{"compound": "tungstenite (tungsten disulfide)", "space_group": "No. 194", "system": "complex of Ta at the W position and N at the S position (Ta_W–N_S), 2H structure, lattice parameters fixed at measured values, net charge 0", "method": "r2SCAN", "remark": "such values missed their lab check, which had only other elements", "initial-state chemical shift of the S 2p binding energy with respect to the defect-free host, averaged over 2 atoms located 4.0 Å from the center of the defect [eV]": -0.14, "ΔE_B(W 4f) w.r.t. perfect bulk (initial-state approx., 1 atom, 4.1 Å from defect center) [eV]": -0.12}